Simulation summary

With LDA, we obtain for orthorhombic BiLa4Mg4O2Sb3 in Amm2 (remark: doubtful: it includes the strain energy of another functional's geometry) a ΔH_mix relative to Mg2La2Sb2O (I4/mmm) and Mg2La2Bi2O (I4/mmm) of 1.282 meV/atom.